At the r2SCAN+rVV10 level, intermetallic PtNiAl3 (No. 156) shows a near-Fermi-level density of states (DOS, window half-width ≈ 0.4 eV) of 0.219 states/eV per atom.
At the HISS+SOC level, a neutral vacancy on the Sn sublattice in a sheet of S4 Sn1 Te1 (36-atom supercell) (remark: doubtful) shows an ionization energy of 6.89 eV.
According to AM05, ordered Hf0.5Ti2.5ZrO (No. 139) has a near-Fermi-level density of states (DOS, window half-width ≈ 0.4 eV) of 0.938 states/eV per atom.
At the PBEsol level, the (111) surface of magnesium scandium nitride Mg2Sc6N (No. 225) (film 5.2 angstroms in thickness) shows a workfunction of 3.88 eV.